TiSe2 [Pa-3], at 2 GPa
functional: r²SCAN
remark: doubtful: it includes the strain energy of another functional's geometry
enthalpy relative to the 1T phase: 287.0 meV/atom